Ag (Fm-3m, cubic), impurity-diffusion jump of one iron atom into a neighboring silver vacancy, 2.9 Å hop along (0, 0.5, 0.5) in fractional coordinates
functional: RPBE
remark: not checked against measurements
migration barrier: 0.56 eV

Rh (Fm-3m, cubic), impurity-diffusion jump of one ruthenium atom into a neighboring rhodium vacancy, 2.69 Å hop along (0, 0.5, 0.5) in fractional coordinates
functional: RPBE
remark: not checked against measurements; not relaxed in its magnetic state
migration barrier: 2.06 eV

NiSi2 (Fm-3m, cubic), vacancy-mediated Si self-diffusion jump, 2.69 Å hop along (0, 0, 0.5) in fractional coordinates
functional: r²SCAN
remark: not checked against measurements; the real crystal may never be dilute in its defects
migration barrier: 1.36 eV

AlOs (Pm-3m, cubic), vacancy-mediated Al self-diffusion jump, 3 Å hop along (1, 0, 0) in fractional coordinates
functional: r²SCAN
remark: not checked against measurements
migration barrier: 2.60 eV

Au (Fm-3m, cubic), impurity-diffusion jump of one manganese atom into a neighboring gold vacancy, 2.92 Å hop along (0, 0.5, 0.5) in fractional coordinates
functional: PBEsol
remark: not checked against measurements
migration barrier: 0.69 eV

Al3Y (P63/mmc, hexagonal), vacancy-mediated Al self-diffusion jump, 3.56 Å hop along (0.57, 0.57, 0) in fractional coordinates
functional: RPBE
remark: not checked against measurements
migration barrier: 1.82 eV

Ta (Im-3m), jump of one solute Mn atom into a neighboring Ta vacancy, 2.86 Å jump with fractional vector 0.5, 0.5, 0.5
functional: PBEsol
remark: not checked against measurements
migration barrier: 0.83 eV

Al (Fm-3m, cubic), vacancy-mediated Al self-diffusion jump, 2.83 Å hop along (0, 0.5, 0.5) in fractional coordinates
functional: r²SCAN
remark: not checked against measurements
migration barrier: 0.75 eV

W (Im-3m, cubic), impurity-diffusion jump of one chromium atom into a neighboring tungsten vacancy, 2.74 Å hop along (0.5, 0.5, 0.5) in fractional coordinates
functional: r²SCAN
remark: not checked against measurements
migration barrier: 1.35 eV

Ru (P63/mmc, hexagonal), impurity-diffusion jump of one chromium atom into a neighboring ruthenium vacancy, 2.7 Å hop along (1, 1, 0) in fractional coordinates
functional: RPBE
remark: not checked against measurements
migration barrier: 1.42 eV

Mo (Im-3m, cubic), impurity-diffusion jump of one iron atom into a neighboring molybdenum vacancy, 2.73 Å hop along (0.5, 0.5, 0.5) in fractional coordinates
functional: RPBE
remark: not checked against measurements
migration barrier: 0.76 eV

Cu2Al3 (P-3m1), jump of one host Cu atom into a neighboring Cu vacancy, 4.1 Å jump with fractional vector 1, 1, 0
functional: RPBE
remark: not checked against measurements; the jump passes through an intermediate minimum
migration barrier: 1.55 eV